Simulation summary

compound & space group & system & theory & remark & ²⁷Al Fermi contact coupling A_iso [MHz] & b(²⁷Al) = (A∥ − A_iso)/2 [MHz] \\
\hline
α-Al2O3 & R-3c, no. 167 & lead on the aluminum site, charge 0, spin 1/2, about C3 symmetry, nucleus: Al with 6 O at 1.82 to 1.99 Å, 2.95 Å from the atom with the most spin, mean of 3 alike & PBEsol on HSE06 geometries & the isotropic part lacks core polarization & -4.29 & 0.33 \\
AlN & - & rhenium on the aluminum site, charge +2, spin 1, about C3v symmetry, nucleus: Al with 4 N at 1.86 to 1.95 Å, 3.19 Å from the atom with the most spin, mean of 6 alike & PBEsol on HSE06 geometries & the isotropic part lacks core polarization & 10.8 & 1.29 \\